| formula | symmetry | functional | remark | surface energy [J/m²] |
|---|---|---|---|---|
| InSb2Se (1 0 1) surface | P4/mmm, #123 | r²SCAN+rVV10 | - | 0.39 |
| potassium sulphite (0001) surface | P-3m1, #164 | r2SCAN | may be polar | 0.64 |